Simulation summary

| crystal | symmetry | method | result |
|---|---|---|---|
| CNV4Zn2 | P-3m1 | r²SCAN | elastic constant C11 348 GPa; elastic constant C12 81.9 GPa; elastic constant C13 98.4 GPa; elastic constant C33 287 GPa; elastic constant C44 113 GPa; elastic constant C14 0.7 GPa |
| Ti4V3Cr5 | Amm2 | r²SCAN | elastic constant C11 210 GPa; elastic constant C12 106 GPa; elastic constant C13 105 GPa; elastic constant C22 175 GPa; elastic constant C23 87.5 GPa; elastic constant C33 202 GPa |
| C18H20N2NiO4 | P-1 | r²SCAN+rVV10 | elastic constant C44 6.7 GPa; elastic constant C55 3.6 GPa; elastic constant C66 9.8 GPa; elastic constant C14 1.3 GPa; elastic constant C15 -0.2 GPa; elastic constant C16 -7.2 GPa |
| C6H4Cl2 | P21/c | r²SCAN+rVV10 | elastic constant C11 15.4 GPa; elastic constant C12 7.2 GPa; elastic constant C13 7.1 GPa; elastic constant C22 17.6 GPa; elastic constant C23 7.0 GPa; elastic constant C33 25.6 GPa |
| Ta4NiGa intermetallic | P4/mcc | r²SCAN | elastic constant C11 364 GPa; elastic constant C12 147 GPa; elastic constant C13 124 GPa; elastic constant C33 405 GPa; elastic constant C44 142 GPa; elastic constant C66 136 GPa |
| Al2B2BaO7 | R32 | r²SCAN | elastic constant C11 186 GPa; elastic constant C12 57.1 GPa; elastic constant C13 68.6 GPa; elastic constant C33 118 GPa; elastic constant C44 12.4 GPa; elastic constant C14 6.6 GPa |
| strontium silver gallium germanide (SrAg2GaGe) | I4mm | r²SCAN | elastic constant C11 117 GPa; elastic constant C12 21.1 GPa; elastic constant C13 54.9 GPa; elastic constant C33 104 GPa; elastic constant C44 33.3 GPa; elastic constant C66 20.7 GPa |
| calcium scandium telluride (Ca3ScTe4) | Cmmm | r²SCAN+rVV10 | elastic constant C11 84.3 GPa; elastic constant C12 13.5 GPa; elastic constant C13 41.9 GPa; elastic constant C22 114 GPa; elastic constant C23 12.5 GPa; elastic constant C33 82.5 GPa |
| sodium plutonium tungsten oxide (NaPuW2O8) | I-4 | r²SCAN | elastic constant C11 136 GPa; elastic constant C12 62.1 GPa; elastic constant C13 42.4 GPa; elastic constant C33 121 GPa; elastic constant C44 22.7 GPa; elastic constant C66 34.3 GPa |
| Ni4AlSi3 | R3 | r²SCAN | elastic constant C11 315 GPa; elastic constant C12 148 GPa; elastic constant C13 147 GPa; elastic constant C33 283 GPa; elastic constant C44 70.4 GPa; elastic constant C14 -5.8 GPa |
| FeRuIr2 intermetallic | P4/mmm | r²SCAN | elastic constant C11 592 GPa; elastic constant C12 106 GPa; elastic constant C13 201 GPa; elastic constant C33 455 GPa; elastic constant C44 202 GPa; elastic constant C66 151 GPa |
| La3NiAg intermetallic | C2/m | r²SCAN | elastic constant C44 15.3 GPa; elastic constant C55 13.6 GPa; elastic constant C66 16.1 GPa; elastic constant C15 3.7 GPa; elastic constant C25 -0.6 GPa; elastic constant C35 1.3 GPa |
| As5PSc6 | C2/m | r²SCAN | elastic constant C46 16.8 GPa |
| Ca2La3Bi3 | P63/mcm | r²SCAN+rVV10 | elastic constant C11 94.8 GPa; elastic constant C12 42.2 GPa; elastic constant C13 17.8 GPa; elastic constant C33 84.5 GPa; elastic constant C44 20.7 GPa |
| Ba2CrS4 | Pnma | r²SCAN+rVV10 | elastic constant C11 81.1 GPa; elastic constant C12 32.4 GPa; elastic constant C13 32.8 GPa; elastic constant C22 73.8 GPa; elastic constant C23 19.4 GPa; elastic constant C33 58.7 GPa |
| barium indium oxide (Ba5In5O12) | P-1 | r²SCAN | elastic constant C11 140 GPa; elastic constant C12 71.6 GPa; elastic constant C13 74.4 GPa; elastic constant C22 162 GPa; elastic constant C23 72.5 GPa; elastic constant C33 178 GPa |
| Ag3F2O2 | C2/m | r²SCAN | elastic constant C11 102 GPa; elastic constant C12 89.7 GPa; elastic constant C13 64.5 GPa; elastic constant C22 116 GPa; elastic constant C23 72.7 GPa; elastic constant C33 58.0 GPa |
| As2BaCuO7 | P21/c | r²SCAN | elastic constant C11 59.9 GPa; elastic constant C12 44.0 GPa; elastic constant C13 42.3 GPa; elastic constant C22 128 GPa; elastic constant C23 44.2 GPa; elastic constant C33 96.8 GPa |
| strontium gold phosphide (Sr2AuP) | Fm-3m | r²SCAN+rVV10 | elastic constant C11 114 GPa; elastic constant C12 20.4 GPa; elastic constant C44 23.5 GPa |
| Ti5NbZn4 | P4/mmm | r²SCAN | elastic constant C11 129 GPa; elastic constant C12 112 GPa; elastic constant C13 99.2 GPa; elastic constant C33 161 GPa; elastic constant C44 76.9 GPa; elastic constant C66 97.3 GPa |
| TiPd4Cu intermetallic | C2/m | r²SCAN | elastic constant C11 223 GPa; elastic constant C12 175 GPa; elastic constant C13 118 GPa; elastic constant C22 222 GPa; elastic constant C23 159 GPa; elastic constant C33 271 GPa |
| La8Si5Bi | I-4 | r²SCAN | elastic constant C11 96.2 GPa; elastic constant C12 28.2 GPa; elastic constant C13 28.0 GPa; elastic constant C33 105 GPa; elastic constant C44 26.1 GPa; elastic constant C66 24.4 GPa |
| Cu2Se3Si | Cc | r²SCAN | elastic constant C46 -10.1 GPa |
| CrSiO2 | P2/c | r²SCAN+U | elastic constant C46 -6.2 GPa |